| Formula | System | Functional | Remark | Largest free energy barrier at 25 °C measured from the reactants or any preceding minimum [kJ mol⁻¹] | lg(k/s⁻¹) per bond from Eyring theory at 25 °C and c(etchant) = 1 mol/L |
|---|---|---|---|---|---|
| the aqueous cleavage of the B-N bond of B(NH2)2-NHB(NH2)2 (a cluster model of boron nitride) by water (helped by H3PO4) | 3 further explicit waters, etchant at 1 mol/L, associative path | PBE0-D3(BJ)/SMD//B3LYP-D4 | this method missed its lab check; probably overstates the barrier, as another protonated group would leave first | 64.2 | 1.6 |